First-principles data

Calculations on the Rb2KAt3(11-20) surface (space group No. 164) (7.8 Å film) with hybrid DFT (HSE06) yield a calculated direct band gap of 3.482 eV. With HSEsol+SOC, we obtain for the lead dioxide(1 0 0) surface (space group No. 58) (12.5 Å film) a calculated direct band gap of 1.144 eV. Calculations on a sheet of HfZrSSe3 (space group Cm) (2 layers) with HSE06+D3 yield a calculated direct band gap of 1.302 eV. With sX-LDA, we obtain for the In2AsBi(1 1 0) surface (space group No. 122) (4.6 Å film) a calculated direct band gap of 1.624 eV.